formula  case  method  remark  result
oxygen interstitial near the heterointerface of an amorphous ZrO$_2$ film on amorphous Al$_2$O$_3$  4.3 Å into the amorphous ZrO2 from interface 1, bonded to 1 O + 2 Zr at charge +2, bonded to 3 Zr at charge -2  TASK  one site in one model; one charge is only metastable; the glass itself may hold the carrier; includes a wider rearrangement of the stack; the defect moves or rebonds away from this site; its depth differs with its charge; the same calculation in HSE06 missed its lab check  transition level above valence band of amorphous ZrO2 (+2/+1) -0.02 eV; transition level above valence band of amorphous ZrO2 (+2/0) -0.03 eV
an O vacancy near the interface of amorphous ZrO2 on amorphous SiO2  0.3 Å into the amorphous ZrO2 from interface 1  TASK  one site in one model; the glass itself may hold the carrier; the same calculation in HSE06 missed its lab check  transition level above valence band of amorphous ZrO2 (0/-1) 4.18 eV; transition level above valence band of amorphous ZrO2 (-1/-2) 4.34 eV